Computed values

orthorhombic barium iodide(010), d_slab = 8.2 Å | optB88-vdW | VBM depth below vacuum 6.53 eV
Cu2Ag(10-10) in P-3m1, d_slab = 11.7 Å | PBEsol | WF 4.60 eV